{"compound": "HfSi5C4Ge2", "space_group": "P3m1", "method": "DFT (PBEsol)", "volume per atom [Å3/atom]": 13.9}
{"compound": "Si2CGe", "space_group": "Cm", "system": "-1.2% uniaxial strain along [100]", "method": "DFT (PBEsol)", "volume per atom [Å3/atom]": 14.9}